First-principles data

| compound | space group | system | functional | remark | result |
|---|---|---|---|---|---|
| rhombohedral Al3 La1 Pt4 | R-3m | - | DFT (PBEsol) | - | D(E) averaged from about 0.4 eV below to about 0.4 eV above E_F 0.310 states/eV per atom |
| ZrCd | P4/nmm | - | r2SCAN meta-GGA | - | D(E) averaged from about 0.4 eV below to about 0.4 eV above E_F 0.679 states/eV per atom |
| tetragonal Ge1 Ru4 Sn1 Zn2 | P4/mmm | - | rev-vdW-DF2 | - | D(E) averaged from about 0.4 eV below to about 0.4 eV above E_F 0.907 states/eV per atom |
| tetragonal Ni1 Si1 Sr1 | P4/nmm | neutral Sr vacancy defect (v_Sr), 24-atom cell | DFT (PBEsol) | - | D(E) averaged from about 0.4 eV below to about 0.4 eV above E_F 0.723 states/eV per atom |
| tetragonal Cu1 Pt1 Zr4 | P4/mmm | neutral Cu vacancy defect (v_Cu), 24-atom cell | HSE06 hybrid DFT | - | D(E) averaged from about 0.4 eV below to about 0.4 eV above E_F 0.561 states/eV per atom |
| ScTiNi4Ga2 | Amm2 | - | HSE06 hybrid DFT | - | D(E) averaged from about 0.4 eV below to about 0.4 eV above E_F 0.510 states/eV per atom |
| In3AlAsSb3 | P3m1 | Sn substituting for Al, 1 in 4 | DFT (PBEsol) | - | D(E) averaged from about 0.4 eV below to about 0.4 eV above E_F 0.113 states/eV per atom |
| hexagonal B6 Nb1 Sc2 | P6/mmm | C substituting for B (C_B), 8.33% C | DFT (PBEsol) | doubtful: the average over energy may be far from the value at the Fermi level itself, and can even change the other way | D(E) averaged from about 0.4 eV below to about 0.4 eV above E_F 0.121 states/eV per atom |
| Nb3TiC2Sn2 | P3m1 | As substituting for Sn (next to 6 Nb and 6 Sn), 1 in 8 | r2SCAN+SOC | - | D(E) averaged from about 0.4 eV below to about 0.4 eV above E_F 0.473 states/eV per atom |
| rhombohedral Ba2 Ga1 Ge1 Pt6 | R-3m | neutral Ba vacancy defect (v_Ba), 30-atom cell | HISS | - | D(E) averaged from about 0.4 eV below to about 0.4 eV above E_F 0.267 states/eV per atom |
| tetragonal Ca1 Hf3 Pd12 | P4/mmm | Y substituting for Hf (Y_Hf) (site 1 of 2), 1 in 6 | DFT (PBEsol) | - | D(E) averaged from about 0.4 eV below to about 0.4 eV above E_F 0.445 states/eV per atom |
| tetragonal Mg1 O4 V2 | I41/amd | Fe substituting for vanadium (Fe_V), 1 in 8 | HSE06 hybrid DFT | - | D(E) averaged from about 0.4 eV below to about 0.4 eV above E_F 0.000 states/eV per atom; total spin magnetic moment of the cell 3 Bohr magnetons; maximum site-projected spin moment 4.154 Bohr magnetons |